Calculated properties

| Compound | Functional | Remark | Reaction threshold energy from thermochemistry at 0 K [eV] |
|---|---|---|---|
| gas-phase dissociative electron attachment e⁻ + Ti(SiH3)(NMe2)3 → Ti(NMe2)3⁻ + SiH3 | B2GP-PLYP-D3(BJ)//ωB97X-D3(BJ) | not checked against measurements; a ground state's spin is unsure | 2.75 |
| the gas-phase ion-pair formation e⁻ + Mg(EtCp)F → MgF⁺ + EtCp⁻ + e⁻ | r²SCAN-D4//ωB97X-D3(BJ) | not checked against measurements | 9.60 |